First-principles data

Q: What does r2SCAN meta-GGA give for Ba on Hf's site next to Zr on Hf's site in monoclinic HfO2 in P21/c (charge -2, atom: Ba with 7 O at 2.36 to 2.61 Å, part of the defect)?
A: The ground-state partial charge on barium from Bader analysis is 1.56 e.

Task: estimate the r2SCAN meta-GGA result for an excess Ba atom in non-crystalline La₂O₃ (q = +2, mean over supercells) (remark: a learned potential made the glass).
Answer: q_Bader(Ba) at the migration saddle 1.46 e, total magnetic moment at the transition state of migration 0.0 μB, nearest-neighbor distance of Ba at the transition state of migration 2.42 Å and strain energy of the amorphous host at the migration saddle point 3.59 eV